First-principles data

When monoclinic (NH4)2NaVF6 (C2/m) is calculated with HSE, the calculated band gap E_g is 3.6 eV.